Computed values

Ba$_8$NSe$_3$S$_3$ (R$\bar{3}$m)
functional: r2SCAN+rVV10
total magnetic moment per atom: 0.1 μ_B/atom

Na2Co(AsO4)(CO3) (P21/m)
functional: r2SCAN+U
total magnetic moment per atom: 0.0 μ_B/atom

TlCuSeO$_5$H (P2$_1$/m)
functional: r2SCAN meta-GGA
total magnetic moment per atom: 0.0 μ_B/atom

PuPtBa$_2$O$_6$ (C2/m)
functional: r2SCAN meta-GGA
total magnetic moment per atom: 0.2 μ_B/atom

ZnPtRhNi (F$\bar{4}$3m)
functional: r2SCAN meta-GGA
total magnetic moment per atom: 0.5 μ_B/atom

Zn$_3$Sc$_5$ (P4/mmm)
functional: r2SCAN meta-GGA
total magnetic moment per atom: 0.0 μ_B/atom

Fe$_2$C (P$\bar{3}$1m)
functional: r2SCAN meta-GGA
total magnetic moment per atom: 1.3 μ_B/atom
experimental value: Fe2C (ε): saturation moment per atom = 1.15 μB

SrCuV2O7 (Pnma)
functional: r2SCAN meta-GGA
total magnetic moment per atom: 0.1 μ_B/atom

NpCaLi$_2$Cl$_8$ (P$\bar{1}$)
functional: r2SCAN+U
total magnetic moment per atom: 0.2 μ_B/atom

SnPuNaCl$_6$ (P$\bar{3}$1c)
functional: r2SCAN+U
total magnetic moment per atom: 0.6 μ_B/atom

Ni21Sn2B6 (Fm-3m)
functional: r2SCAN meta-GGA
total magnetic moment per atom: 0.0 μ_B/atom

CrPd6Au (P4/mmm)
functional: r2SCAN meta-GGA
total magnetic moment per atom: 0.0 μ_B/atom

Li$_4$Ni$_3$SbP$_4$O$_{16}$ (Pm)
functional: r2SCAN+U
total magnetic moment per atom: 0.0 μ_B/atom

FeInIrO6 (P-31c)
functional: r2SCAN+U
total magnetic moment per atom: 0.0 μ_B/atom

YSrLi$_2$F$_8$ (I$\bar{4}$)
functional: r2SCAN meta-GGA
total magnetic moment per atom: 0.1 μ_B/atom

CrPbSbO$_6$ (P$\bar{3}$1c)
functional: r2SCAN+U
total magnetic moment per atom: 0.0 μ_B/atom

Ru$_2$LiKO$_8$ (C2/m)
functional: r2SCAN meta-GGA
total magnetic moment per atom: 0.2 μ_B/atom

Zn$_6$AgTi (Amm2)
functional: r2SCAN meta-GGA
total magnetic moment per atom: 0.0 μ_B/atom

Cs2Hg2UBr6 (C2/m)
functional: r2SCAN+rVV10
total magnetic moment per atom: 0.2 μ_B/atom

GaIn$_5$Sc$_6$ (Cmmm)
functional: r2SCAN meta-GGA
total magnetic moment per atom: 0.0 μ_B/atom

NbGdSrBaO$_6$ (P$\bar{1}$)
functional: r2SCAN meta-GGA
total magnetic moment per atom: 0.7 μ_B/atom

CrVTi (Amm2)
functional: r2SCAN meta-GGA
total magnetic moment per atom: 0.0 μ_B/atom

Fe$_2$MnV (F$\bar{4}$3m)
functional: r2SCAN meta-GGA
total magnetic moment per atom: 1.3 μ_B/atom

PtRh$_6$Ni (C2/m)
functional: r2SCAN meta-GGA
total magnetic moment per atom: 0.0 μ_B/atom

VLiF$_4$ (P2/c)
functional: r2SCAN+U
total magnetic moment per atom: 0.3 μ_B/atom

Au$_2$EuBaAs$_2$ (P$\bar{3}$m1)
functional: r2SCAN+rVV10
total magnetic moment per atom: 1.2 μ_B/atom

AlGaSr$_4$ (P4/mmm)
functional: r2SCAN meta-GGA
total magnetic moment per atom: 0.0 μ_B/atom

VNiTlBr$_6$ (C2)
functional: r2SCAN+U+rVV10
total magnetic moment per atom: 0.0 μ_B/atom

La3MgCo8 (R3m)
functional: r2SCAN meta-GGA
total magnetic moment per atom: 0.2 μ_B/atom

SnMnTl$_2$I$_6$ (R3)
functional: r2SCAN+U+rVV10
total magnetic moment per atom: 0.0 μ_B/atom

Pt$_3$FeY$_2$Ge$_4$ (P$\bar{4}$m2)
functional: r2SCAN meta-GGA
total magnetic moment per atom: 0.0 μ_B/atom

BiCa$_2$ (P4/nmm)
functional: r2SCAN+rVV10
total magnetic moment per atom: 0.3 μ_B/atom